DFT results

## LaYC2I2 (Cm), ultrathin sheet, 1-layer
WC results
remark: doubtful: it includes the strain energy of another functional's geometry
formation energy: -1.0 eV/atom